compound & space group & theory & remark & highest Γ-point phonon frequency [1/cm] \\
\hline
Ti₂Ag₅ & I4/mmm, tetragonal & SevenNet-0 (machine-learned potential) & without LO-TO splitting & 232 \\
Ca₈Y & I4/mmm, tetragonal & SevenNet-0 (machine-learned potential) & without LO-TO splitting & 141 \\
RbCdInCl₆ & P312, trigonal & GGA-PBEsol & without LO-TO splitting & 262 \\
BaSr₂Au₆ & P6/mmm, hexagonal & GGA-PBEsol & without LO-TO splitting & 137 \\
BaPdIn & P-62m, hexagonal & GGA-PBEsol & without LO-TO splitting & 135 \\
Ti2TaMo2 & R-3m & GGA-PBEsol & without LO-TO splitting & 255 \\
In3Al2N2P3 & R3m & PET-OMat-S (machine-learned potential) & without LO-TO splitting & 682 \\
RuFeIr₃ & C2/m, monoclinic & PET-OMat-S (machine-learned potential) & without LO-TO splitting & 256 \\
BaAg₂Al₂ & I4/mmm, tetragonal & GGA-PBEsol & without LO-TO splitting & 229 \\
MgZr₆Bi₂ & P-62m, hexagonal & SevenNet-0 (machine-learned potential) & without LO-TO splitting & 319 \\
InAlS₃ & C2/m, monoclinic & MACE-MPA-0+D3(BJ) (machine-learned potential) & without LO-TO splitting & 492 \\
Tl₄InBr₅ & I4/m, tetragonal & GGA-PBEsol & without LO-TO splitting & 84 \\